- alpha-silver antimony sulfide (C2/c, #15): DFT-HSE06 calculated E_g (direct) 2.14 eV; vs measured: band gap 1.7 eV (miargyrite)